| formula | system | theory | remark | result |
|---|---|---|---|---|
| amorphous SiO2 with 4.1 OH per nm² | C atom (in C3H8HfN; bonded to 3 H and N) of the adsorbed product of the step O-H* + (O)2Hf(NEtMe)2* → (O)3Hf(NEtMe)* + HNEtMe (earlier: Hf(NEtMe)4 binds at O-H and loses NEtMe as HNEtMe, then the grafted group loses NEtMe as HNEtMe to another O-H), coverage 0.69 per nm² | r2SCAN ΔSCF on r2SCAN+rVV10 geometries | its lab check passed, but had no case like this; one small patch, and a learned potential made the glass; the surface is metastable, as it has a lower form; the product may have lower forms | core-level C 1s binding energy (from the vacuum level of the adsorbate-free surface, calibrated to one measured line) 291.32 eV |
| uncovered (0001) face of ruthenium | C atom (bonded to H and 2 C, and to Ru of the surface) of intact adsorbed acetylacetone (enol), adsorbed at a surface density of 0.99 × 10¹⁴ per cm² | PBEsol ΔSCF on r2SCAN+rVV10 geometries | its lab check passed, but had no case like this | core-level C 1s binding energy (from the Fermi level, calibrated to one measured line) 284.51 eV |
| bare Si(100) in the p(2×2) buckled-dimer reconstruction | C atom (bonded to H and 2 C; one of 3 alike) of intact adsorbed pyridine, adsorbed at a surface density of 0.85 × 10¹⁴ per cm² | r2SCAN ΔSCF on r2SCAN+rVV10 geometries | less sure, as electrons probably drifted into a level that the hole pulls down | core-level C 1s binding energy (from the vacuum level of the adsorbate-free surface, calibrated to one measured line) 290.50 eV |
| InGaZnO4 (amorphous, 6.9 surface OH per nm²) | C atom (bonded to 3 H and Ga; one of 3 alike) of intact adsorbed GaMe3, adsorbed at a surface density of 0.86 × 10¹⁴ per cm² | r2SCAN ΔSCF on r2SCAN+rVV10 geometries | its lab check passed, but had no case like this; one small patch, and a learned potential made the glass; the surface is metastable, as it has a lower form; at best metastable, as a reacted form is lower | core-level C 1s binding energy (from the vacuum level of the adsorbate-free surface, calibrated to one measured line) 288.22 eV |
| OH-terminated m-HfO2(-111) (terminal OH: 2.3 nm⁻², bridging OH: 2.3 nm⁻²) | C atom (bonded to O and 2 C, and to O of the surface) of intact adsorbed acetone, adsorbed at a surface density of 0.76 × 10¹⁴ per cm² | HSE06 ΔSCF on r2SCAN+rVV10 geometries | its lab check passed, but had no case like this; a bond of the surface opens | core-level C 1s binding energy (from the vacuum level of the adsorbate-free surface, calibrated to one measured line) 293.35 eV |
| bare Pnma-NiSi(010) (shortest cell edge along b) | C atom (bonded to 3 H and Zn, and to Ni of the surface) of intact adsorbed ZnMe2, adsorbed at a surface density of 0.89 × 10¹⁴ per cm² | r2SCAN ΔSCF on r2SCAN+rVV10 geometries | its lab check passed, but had no case like this; the thin slab distorts; the surface is metastable, as it has a lower form; at best metastable, as a reacted form is lower | core-level C 1s binding energy (from the Fermi level, calibrated to one measured line) 283.15 eV |
| O(2×1)/Mo(110) with threefold-hollow adsorption at θ_O = 0.5 | C atom (bonded to 2 H, O and C) of intact adsorbed BuOH, adsorbed at a surface density of 0.89 × 10¹⁴ per cm² | PBEsol ΔSCF on r2SCAN+rVV10 geometries | its lab check passed, but had no case like this | core-level C 1s binding energy (from the Fermi level, calibrated to one measured line) 286.48 eV |
| bare Cu(111) | C atom (in C6H15InN; bonded to 3 H and N; one of 2 alike) of reacted (3-dimethylaminopropyl)dimethylindium (split into C6H15InN (on Cu) and CH3 (on Cu)), coverage 1.14 per nm² | r2SCAN ΔSCF on r2SCAN+rVV10 geometries | its lab check passed, but had no case like this; other products may be lower | core-level C 1s binding energy (from the Fermi level, calibrated to one measured line) 285.69 eV |
| clean α-Al2O3(0001) slab | C atom (bonded to 3 H and C; one of 4 alike) of intact adsorbed Hf(NEtMe)4, adsorbed at a surface density of 0.73 × 10¹⁴ per cm² | PBEsol ΔSCF on r2SCAN+rVV10 geometries | its lab check passed, but had no case like this | core-level C 1s binding energy (from the vacuum level of the adsorbate-free surface, calibrated to one measured line) 289.59 eV |
| bare CoSi2(111), ending in a Si-Co-Si trilayer | C atom (bonded to 3 H and O) of intact adsorbed SiMe3(OMe), coverage 0.91 per nm² | PBEsol ΔSCF on r2SCAN+rVV10 geometries | its lab check passed, but had no case like this | core-level C 1s binding energy (from the Fermi level, calibrated to one measured line) 286.28 eV |
| bare (0001) β-Si3N4 | C atom (bonded to 3 H and Al, and to Si of the surface) of intact adsorbed AlMe2Cl, adsorbed at a surface density of 0.67 × 10¹⁴ per cm² | HSE06 ΔSCF on r2SCAN+rVV10 geometries | its lab check passed, but had no case like this; the surface is metastable, as it has a lower form; at best metastable, as a reacted form is lower | core-level C 1s binding energy (from the vacuum level of the adsorbate-free surface, calibrated to one measured line) 291.19 eV |
| pristine RuAl(110) | C atom (bonded to 3 H and C; one of 2 alike) of intact adsorbed ZnEt2, adsorbed at a surface density of 1.00 × 10¹⁴ per cm² | PBEsol ΔSCF on r2SCAN+rVV10 geometries | its lab check passed, but had no case like this; at best metastable, as a reacted form is lower | core-level C 1s binding energy (from the Fermi level, calibrated to one measured line) 284.37 eV |
| uncovered (111) face of iridium | C atom (bonded to 2 C and N, and to Ir of the surface) of intact adsorbed aniline, adsorbed at a surface density of 0.98 × 10¹⁴ per cm² | RPBE ΔSCF on r2SCAN+rVV10 geometries | its lab check passed, but had no case like this | core-level C 1s binding energy (from the Fermi level, calibrated to one measured line) 285.74 eV |
| hydroxylated anatase TiO2(001), with 4.7 terminal OH per nm² | C atom (in C9H21O6Ti; bonded to H, O and 2 C; one of 2 alike) of the adsorbed product of the step O-Ti(OiPr)3* + O3 → O-Ti(OiPr)2(OCMe2-OOOH)* (earlier: Ti(OiPr)4 binds at O-H and loses OiPr as iPrOH), coverage 0.78 per nm² | PBEsol ΔSCF on r2SCAN+rVV10 geometries | its lab check passed, but had no case like this; the real surface's full reconstruction is left out; the product may have lower forms | core-level C 1s binding energy (from the vacuum level of the adsorbate-free surface, calibrated to one measured line) 291.33 eV |